Formula, System, Method, Remark, Result
"Ge-doped GaSb (F-43m, 6.25% of Ga sites substituted, 1.1×10²¹ cm⁻³)", "without spin-orbit coupling, r2SCAN+rVV10 cell size and shape kept as before doping, periodically spaced neutral dopants", r2SCAN meta-GGA, not checked against measurements, "CBM-referenced L-valley energy of the dopant-free host 0.195 eV; change in L-valley energy upon doping, measured from the conduction band edge 0.130 eV; Δ-valley energy at 0.81 Γ–X relative to the CBM (undoped) 0.559 eV; doping-induced shift of the conduction band valley at 0.81 of the way from Γ to X relative to the band edge 0.074 eV"
Si-site-doped SiGe (F-43m) with 3.7×10²⁰ Se atoms per cm³ (1.56% of that sublattice), "periodically doped ordered alloy, neutral dopants in the -43m-symmetric configuration, cell held at the pristine r2SCAN size and shape, no spin-orbit interaction", r2SCAN meta-GGA, not checked against measurements; its carriers are neither clearly free nor bound, CBM-referenced L-valley energy of the dopant-free host 0.421 eV